compound & symmetry & theory & volume [Å³/atom] \\
\hline
Ni2Co7La3 & R-3m, No. 166 & r²SCAN & 16 \\
Zr2Al & Cmcm & r²SCAN & 21 \\